Simulation summary

Cs2AuSb (space group Cmcm)
functional: r²SCAN+rVV10
net magnetization: 0.00 Bohr magnetons per atom

La2O2Te (space group No. 139)
functional: GW (G0W0 from r²SCAN)
calculated bandgap: 3.35 eV

BaI2 (space group No. 31)
functional: a fit to the RPA's screening (on r²SCAN's bands)
inverse screening length: 1.14 Å⁻¹

MgPdSn (space group Pnma)
functional: r²SCAN, from the optical spectrum
plasma frequency of the conduction electrons: 4.15 eV